With hybrid DFT (HSE06), we obtain for the (11-20) surface of MgPb2S2Se (P3m1) (4.1 Å film) a CBM depth below vacuum of 2.55 eV.
Calculations on neutral S on the Br site in a sheet of ZrS2Br2 (30-site supercell) with r²SCAN+D3(BJ)-ATM (remark: doubtful) yield a CBM depth below vacuum of 5.77 eV.
Calculations on the (100) surface of Cd2HgS2Se (Cmc21) (6.3 Å film) with DFT (LDA) yield a CBM depth below vacuum of 4.46 eV.
Calculations on a free-standing 2D crystal of CuRuBr6 (#12) (thickness of 2 layers) with r²SCAN+D3(BJ) yield a CBM depth below vacuum of 6.06 eV.
With TASK, we obtain for a sheet of HfZr3S8 (R-3m) (1 layer) a CBM depth below vacuum of 4.92 eV.
With r²SCAN+D4, we obtain for the (110) facet of CuBi3O6 (#10) (t_film = 6.3 Å) a CBM depth below vacuum of 4.35 eV.
Calculations on the (110) facet of BeHgS2 (#122) (t_film = 7.7 Å) with DFT-PBEsol yield a CBM depth below vacuum of 4.05 eV.
With hybrid DFT (HSE06), we obtain for the (001) facet of TlZnCl3 (#12) (t_film = 14.6 Å) (remark: doubtful: the cell may not be fully relaxed) a CBM depth below vacuum of 2.57 eV.